DFT results

Crystal  Symmetry  Case  Method  Remark  Result
TlNi₂S₂  I4/mmm  -  DFT-r2SCAN  -  shear modulus 19 GPa; Young's modulus 52 GPa
Nb₅N₆  P6₃/mcm  -  DFT-r2SCAN  -  energy of formation -1.28 eV/atom
RbInTe2  I4/mcm  -  G0W0 with the Wannier-Mott model (from r²SCAN)  with the binding by the Wannier-Mott model  energy of the lowest direct exciton by G0W0 and the Bethe-Salpeter equation 2.53 eV
ScRh₃Al₂  P3̄m1  (101̄4) facet  DFT-r2SCAN  -  work function 4.38 eV